DFT results

crystal & symmetry & functional & result \\
\hline
ScAl2CON & R-3m & r2SCAN & 2p orbital population per O atom (occupied states) 5.0; normalized first moment of the occupied O 2p projected density of states about the VBM -6.69 eV; 2p orbital population per N atom (occupied states) 4.6; normalized first moment of the occupied N 2p projected density of states about the VBM -5.17 eV \\
GaRh$_{2}$Zr$_{2}$ & Immm, no. 71 & r2SCAN & imaginary part of the dielectric constant due to interband transitions at 3 eV 17; imaginary part of the dielectric constant due to interband transitions at 5 eV 12 \\
Ni$_{9}$MnV$_{2}$ & P4/mmm, no. 123 & r2SCAN & average atomic basin volume of vanadium from Bader analysis 9.0 Å³; average atomic basin volume of manganese from Bader analysis 10.2 Å³; average atomic basin volume of nickel from Bader analysis 11.5 Å³ \\
Sr2CaBi2 & P-3m1 & HSE06 & calculated bandgap 0.5 eV \\